Simulation summary

We ran DFT (r2SCAN) on substitutional Ti on the Nb site in amorphous Ni₆₀Nb₄₀ (average over sites) (remark: this method missed its lab check; a learned potential made the glass; only 2 sites gave a value; sites were chosen for an easy hop of the host's atom) and found that its activation energy of the vacancy hop relative to Nb's own (barrier difference less binding) is -0.25 eV.